| formula | symmetry | theory | result |
|---|---|---|---|
| Li2MgGeTe4 | No. 82 | HSE06 | calculated band gap 1.91 eV |
| La4Ge3 | No. 220 | r²SCAN | volume 29.6 Å³ per atom |
| CaHf2O5 | No. 14 | r²SCAN | volume 11.1 Å³ per atom |
| Sc3SiSe2 | No. 71 | PBEsol | shear modulus 56 GPa; Young's modulus 138 GPa |